Calculated properties

Calculations on solid Ru(C20H28) (C20H28 has SMILES CC(C)(C)C([c-]1cccc1)C([c-]1cccc1)C(C)(C)C) (molecular crystal, space group P21212, 2 formula units per primitive cell, an ordered model of a disordered crystal) with rev-vdW-DF2 (remark: this method missed its lab check on differences between like compounds) yield a ΔZPE of sublimation of -2.1 kJ mol⁻¹.
With rev-vdW-DF2, we obtain for the sublimation 1/2 Ag2(thd)2(PEt3)2(s) → AgC17H34O2P(g) (molecular crystal, space group P-1, 2 formula units per primitive cell) (remark: this method missed its lab check on differences between like compounds) a ΔZPE of sublimation of -2.2 kJ mol⁻¹.